Calculated properties

With r2SCAN, we obtain for tetragonal CeCuOS (P4/nmm, #129) a calculated bandgap of 0.00 eV.
Calculations on a (100)-oriented surface of orthorhombic CoSi (cobalt monosilicide) (Pnma, #62) (10.6-Å-thick slab) with HSE06 yield a calculated bandgap of 0.00 eV.